Crystal & Space group & System & Theory & Result \\
\hline
CaLaPd4Ga2 intermetallic & P-6m2 & - & hybrid DFT (HSE06) & mean density of states in a window of roughly ±0.2 eV centred on EF 0.425 states/eV per atom \\
NbMo7 intermetallic & R-3m & neutral Nb-on-Mo antisite defect (Nb_Mo) (site 1 of 3), 32-atom cell & DFT (r2SCAN) & mean outward displacement of first-shell atoms from the defect site 0.020 Å; displacement d_max of the most displaced host atom 0.023 Å \\
manganese phosphide Mn7P4 & P-6m2 & neutral C interstitial (C_i), 33-atom cell, P-rich & DFT (PBEsol) & defect formation energy 1.64 eV \\
Mg2AgAlS4 & I-42m & (100) surface, 14.2 Å film & DFT (LDA) & electron affinity χ 5.07 eV \\
Sr2MgPd4Si3 & P-4m2 & Ge substituting for Si (4-fold site), 1 in 12 & hybrid DFT (HSE06) & mean density of states in a window of roughly ±0.4 eV centred on EF 0.418 states/eV per atom \\
La5Co2Te & Fmmm & I substituting for Te, 1 in 4 & PET-MAD-S 1.6 (machine-learned potential) & substitutional energy 0.94 eV \\
Ba5Ga2Bi5 & C2/m & - & DFT (r2SCAN) & V/N 37.9 Å³/atom \\
MgLaRhGe2 & I-4m2 & - & DFT (PBEsol) & lowest zone-center optical phonon frequency (negative if imaginary) 103.4 cm^-1 \\